At the r2SCAN+rVV10 level, the reaction O-AlMe2* + H2O → O-AlMe(OH)* + CH4 (co-reactant's ligand exchange; following O-H* + AlMe3 → O-AlMe2* + CH4; the grafted Al is bonded to one O and one OH of the surface) on hydroxylated HfO2(-111) of the monoclinic phase, with 2.3 terminal and 2.3 bridging OH groups per nm² (slab area 1.31 nm² per cell) shows a length of the new Al-O bond in the product of 1.81 Å.
According to r2SCAN+rVV10, the reaction O-AlEt2* + H2O2 → O-AlEt(OEt)* + H2O (oxidant's insertion; following O-H* + AlEt3 → O-AlEt2* + C2H6; the grafted Al is bonded to one O and one OH of the surface) on hydroxylated α-Al2O3(0001), with 15.3 bridging OH per nm² (1.37 nm² cell) has a length of the new Al-O bond in the product of 1.76 Å and a length of the new C-O bond in the product of 1.41 Å.
At the r2SCAN+rVV10 level, the reaction Mg-O-H* + AlMe3 → Mg-O-AlMe2* + CH4 (next cycle's ligand exchange; following O-H* + MgCp2 → O-Mg(C5H5)* + CpH and then O-Mg(C5H5)* + H2O → O-Mg(OH)* + CpH; the grafted Mg is bonded to two O and one OH of the surface) on α-cristobalite SiO2(101) surface with 4.9 single silanol groups/nm² (slab area 1.63 nm² per cell) (remark: the reference surface relaxed to a lower form; the starting fragment isn't quite the equation's; the surface rearranged as it relaxed) shows a length of the new Al-O bond in the product of 1.68 Å.